Within r2SCAN+rVV10, a Nb3S4(10-10) [P63/m]/CuI(110) [F-43m] junction is found to have a shortest interatomic distance across the interface of 2.32 angstrom and an interfacial dipole of -0.389 eV.